DFT results

Within at 0 K, r2SCAN, wurtzite-derived Zn3MoN4 is found to have a largest clamped Pockels coefficient r of 1.95 pm/V, a largest clamped n³r of 38.0 pm/V and a clamped n³r over the permittivity along the field in the best direction of 2.75 pm/V.

rhombohedral RbGeBr3 (R3m) was studied in at 0 K, r2SCAN, where its largest clamped Pockels coefficient r equals 35.43 pm/V, its largest clamped n³r equals 318.6 pm/V and its clamped n³r over the permittivity along the field in the best direction equals 21.42 pm/V.

Ba2MoO5 (P4mm) was studied in at 0 K, r2SCAN, where its largest clamped Pockels coefficient r equals 6.99 pm/V, its largest clamped n³r equals 54.6 pm/V and its clamped n³r over the permittivity along the field in the best direction equals 3.12 pm/V.

Within at 0 K, r2SCAN+rVV10, monoclinic Na3VSeS3 (Cc) is found to have a largest clamped Pockels coefficient r of 10.68 pm/V, a largest clamped n³r of 141.9 pm/V and a clamped n³r over the permittivity along the field in the best direction of 12.79 pm/V.

trigonal KAlW2O8 (P-3m1) was studied in at 0 K, the Pockels tensor, where its largest clamped Pockels coefficient r equals 0.00 pm/V, its largest clamped n³r over the permittivity along the field equals 0.00 pm/V and its clamped n³r in the best direction equals 0.0 pm/V.

Within at 0 K, r2SCAN, orthorhombic CsOH (Cmc21) is found to have a largest clamped Pockels coefficient r of 2.81 pm/V, a clamped n³r in the best direction of 13.1 pm/V and a largest clamped n³r over the permittivity along the field of 1.08 pm/V.

rhombohedral KCaF3 (R3c) was studied in at 0 K, PBEsol, where its largest clamped Pockels coefficient r equals 2.04 pm/V, its largest clamped n³r equals 6.3 pm/V and its largest clamped n³r over the permittivity along the field equals 0.37 pm/V.

orthorhombic ScTaO3F2 (Pba2) was studied in at 0 K, r2SCAN, where its largest clamped Pockels coefficient r equals 43.57 pm/V, its clamped n³r in the best direction equals 356.7 pm/V and its largest clamped n³r over the permittivity along the field equals 11.73 pm/V.